{"formula": "Pca2₁ Hf0.5Zr0.5O2 with 3.12% Sr on cation sites, compensated by vacancies on 1.56% of O sites", "case": "(111) film, -2% epitaxial strain, one Zr16Hf15SrO63 SQS supercell", "xc": "r2SCAN+rVV10", "remark": "not checked against measurements", "lattice parameter a [Å]": 5.215, "unit-cell dimension along the b axis [Å]": 5.012, "lattice constant c [Å]": 5.053}
{"formula": "SiH3SiH2 adsorbed on Si-terminated ZrSi2(021) (axes c < a < b)", "xc": "optB88-vdW//rev-vdW-DF2", "remark": "the same calculation in rev-vdW-DF2 missed its lab check", "formation energy ΔEf with respect to gaseous SiH4 and H2 [eV]": -1.16}
{"formula": "isolated Y⁰–Pd⁰ atom pair", "case": "lowest-energy electronic solution found, head-on encounter, energy as ECM", "xc": "scalar-relativistic LDA", "remark": "not checked against measurements", "classical turning point at 1 eV [Å]": 1.716, "classical turning point at 3 eV [Å]": 1.662, "classical turning point at 10 eV [Å]": 1.538, "classical turning point at 30 eV [Å]": 1.362, "classical turning point at 100 eV [Å]": 1.126, "classical turning point at 300 eV [Å]": 0.907}
{"formula": "wurtzite-type AlN with zinc substituted on 16.7% and hafnium on 16.7% of the cation sites", "case": "(0001)-oriented film at 0% biaxial strain, single Al32Zn8Hf8N48 special quasirandom structure, monodomain", "xc": "r2SCAN+rVV10", "frozen-ion piezoelectric constant e33 [C/m²]": -0.59, "e33 − e33^(0), with e33^(0) the clamped-ion term [C/m²]": 2.70, "C33 (clamped-ion) [GPa]": 417}
{"formula": "reaction RuCp2(g) + 25/2 O2(g) → Ru(s) + 10 CO2(g) + 5 H2O(g)", "xc": "r2SCAN+rVV10//rev-vdW-DF2", "remark": "this method missed its lab check, putting depositions too far uphill", "electronic contribution to the reaction energy [eV]": -52.22, "ΔG at 200 °C with each gas at 1 bar [eV]": -52.67, "ΔG at 300 °C with each gas at 1 bar [eV]": -52.85, "ΔG at 400 °C with each gas at 1 bar [eV]": -53.03}
{"formula": "the reaction SiIN(C(CH3)(NCH(CH3)2))(CH(CH3)2)* → iPr-amd* + SiI* on Ni-terminated δ-Ni2Si(100) (axes b < a < c)", "case": "iPr-amd: N,N'-diisopropylacetamidinate", "xc": "RPBE//rev-vdW-DF2", "remark": "not checked against measurements; a bond is so stretched that an adsorbate may be little more than its pieces", "energy of reaction with all species adsorbed separately [eV]": 0.19}
{"formula": "Ge", "case": "Zn interstitial (Zn_i), spin magnetic moments of 0 and 1 μB in charge states +2 and +1, respectively", "xc": "hybrid DFT (HSE06)", "remark": "such values missed their lab check", "photoluminescence linewidth at 0 K for recombination of a conduction-band electron with the defect in charge state +2 [eV]": 0.04, "0 K emission peak width (FWHM) for capture of a VBM hole by the +1 charge state [eV]": 0.04}
{"formula": "BuPO3H2 adsorbed on hydroxylated α-Al2O3(0001), with 15.3 bridging OH per nm²", "case": "molecular adsorption, coverage 0.73 nm⁻²", "xc": "r2SCAN+rVV10", "Q_Bader(adsorbate), net [e]": -0.09, "adsorption-induced change in vacuum level, ΔE_vac [eV]": 0.21}